| formula | space group | system | functional | net spin magnetic moment per cell [μ_B] | maximum site-projected spin moment [μ_B] |
|---|---|---|---|---|---|
| YLuTa₂O₈ | C2, No. 5 | W replacing Ta (W_Ta) (site 1 of 2), substituted fraction x = 1/4 | DFT-r2SCAN | 1 | 0.744 |